Ac2NI2Cl (Ibam, No. 72) was studied in r²SCAN+rVV10 shifted to the HSE06 gap, where its onset of direct absorption at 1 per μm equals 4.39 eV, its theoretical onset above band gap equals 0.78 eV, its onset of direct absorption at 10 per μm equals 4.78 eV, its direct absorption at 589 nm equals 0.00 per μm and its efficiency of an ideal solar cell 0.5 μm thick by direct absorption equals 0.0 %.
Within DFT (r2SCAN), MnPu2N2Te2 (C2/m) is found to have a magnetic moment of 1.86 μB/atom.
EuMg5Bi2Sb2 (P-3m1, No. 164) was studied in r²SCAN+rVV10, where its quadrupole coupling size (Bi) equals 94.9 MHz, its highest NQR line (Bi) equals 15.8 MHz, its field gradient Vzz (Sb) equals 0.80 ×10²¹ V/m², its field gradient's asymmetry (Sb) equals 0.00, its quadrupole coupling size (Sb) equals 10.6 MHz and its highest NQR line (Sb) equals 3.17 MHz.
Within DFT (r2SCAN), Eu2ZnP2 (Cmc21, No. 36) is found to have a states at the Fermi level of 0.15 per eV per atom.